One impact of a neutral 50 eV Ar atom on rearranged form of amorphous Si3N4 with NH2 and NH (incident along the normal, on a line that passes 1.32 Å from N 3.1 Å below the top and 1.86 Å from N 2.8 Å below the top, slab at 0 K, depths below the host's highest atom, negative above it) was studied in r2SCAN molecular dynamics (remark: one trajectory, not a mean; a learned potential made the glass), where its distance from the projectile to its nearest atom (at 0.8 fs) equals 3.04 Å, its distance from the projectile to its nearest atom (at 5 fs) equals 2.95 Å, its distance from the projectile to its nearest atom (at 9.2 fs) equals 3.00 Å, its distance from the projectile to its nearest atom (at 13.4 fs) equals 2.52 Å, its distance from the projectile to its nearest atom (at 17.6 fs) equals 2.03 Å and its distance from the projectile to its nearest atom (at 22.9 fs) equals 1.56 Å.
Within r2SCAN molecular dynamics, one impact of a neutral 25 eV H atom on initially bare Si(100), with buckled dimers (p(2×2)), after adding 10.2 Cl per nm² (incident along the normal, aimed at a point 0.1 Å from the highest Si atom, on a line that passes 1.85 Å from Cl 1.0 Å above the top and 0.10 Å from Si at the top, slab at 0 K, depths below the host's highest atom, negative above it) (remark: the pseudopotentials make the closest collision's repulsion too low; one trajectory, not a mean) is found to have a distance from the projectile to its nearest atom (at 0.1 fs) of 3.00 Å, a distance from the projectile to its nearest atom (at 1 fs) of 2.53 Å, a distance from the projectile to its nearest atom (at 2 fs) of 2.14 Å, a distance from the projectile to its nearest atom (at 2.9 fs) of 1.51 Å, a distance from the projectile to its nearest atom (at 3.9 fs) of 0.89 Å and a distance from the projectile to its nearest atom (at 4.6 fs) of 0.70 Å.